Calculated properties

When CoSn (space group P21/m) (in the unit cell of AuSn) is calculated with PET-OMat-S (machine-learned potential) (remark: without LO-TO splitting), the highest phonon wavenumber at q = 0 (without LO–TO splitting) is 249 cm-1. We ran r2SCAN on ordered Ta5Mo0.5W0.5 (space group C2/m) (remark: without LO-TO splitting) and found that its highest phonon wavenumber at q = 0 (without LO–TO splitting) is 204 cm-1. We ran PBEsol on Mg3Zn3S2Te3Se (space group Cm) (uniaxial [010] strain of +2%) (remark: without LO-TO splitting) and found that its highest phonon wavenumber at q = 0 (without LO–TO splitting) is 322 cm-1. When SrMgGa2Al (space group I-4m2) is calculated with PBEsol (remark: without LO-TO splitting), the highest phonon wavenumber at q = 0 (without LO–TO splitting) is 267 cm-1. When Li2InRhO4 (space group P2/m) is calculated with PBEsol (remark: without LO-TO splitting), the highest phonon wavenumber at q = 0 (without LO–TO splitting) is 503 cm-1. When InGa4P4Sb (space group R3m) (+2.25% shear strain between [11-20] and [1-100]) is calculated with PET-MAD-S 1.6 (machine-learned potential) (remark: without LO-TO splitting), the highest phonon wavenumber at q = 0 (without LO–TO splitting) is 381 cm-1. When CuCd2GaTe4 (space group I-42m) is calculated with PBEsol (remark: without LO-TO splitting), the highest phonon wavenumber at q = 0 (without LO–TO splitting) is 191 cm-1. We ran PBEsol on KIF2 (space group P63/mmc) (biaxially strained by -3% in the (10-10) plane) (remark: without LO-TO splitting) and found that its highest phonon wavenumber at q = 0 (without LO–TO splitting) is 477 cm-1. When Tl2ZrF6 (space group P-3m1) (2.5 GPa) is calculated with r2SCAN (remark: without LO-TO splitting), the highest phonon wavenumber at q = 0 (without LO–TO splitting) is 580 cm-1. We ran PBEsol on CaZrRhAl (space group F-43m) (remark: without LO-TO splitting) and found that its highest phonon wavenumber at q = 0 (without LO–TO splitting) is 301 cm-1. We ran HISS on NiAgIn4 (space group P4/mmm) (1.5 GPa) (remark: without LO-TO splitting) and found that its highest phonon wavenumber at q = 0 (without LO–TO splitting) is 197 cm-1. We ran r2SCAN on Na2LaBiS4 (space group P2/m) (uniaxial [100] strain of +1.5%, laterally clamped) (remark: without LO-TO splitting) and found that its highest phonon wavenumber at q = 0 (without LO–TO splitting) is 262 cm-1. When CdCu2Zn4 (space group I4/mmm) is calculated with PET-OMAD-S (machine-learned potential) (remark: without LO-TO splitting), the highest phonon wavenumber at q = 0 (without LO–TO splitting) is 259 cm-1. We ran r2SCAN on Cd4SSe2Te (space group R3m) (biaxially strained by +2% in the (10-10) plane) (remark: without LO-TO splitting) and found that its highest phonon wavenumber at q = 0 (without LO–TO splitting) is 264 cm-1. When TiZrZn2 (space group P4/mmm) is calculated with SevenNet-0 (machine-learned potential) (remark: without LO-TO splitting), the highest phonon wavenumber at q = 0 (without LO–TO splitting) is 191 cm-1. We ran r2SCAN on ordered AlP0.2As0.8 (space group I-4) (remark: without LO-TO splitting) and found that its highest phonon wavenumber at q = 0 (without LO–TO splitting) is 410 cm-1.